Calculated properties

Ga4SSe2Te (P3m1, trigonal); PBE+D3(BJ); lattice constant a: 3.815 Å; lattice constant c: 15.82 Å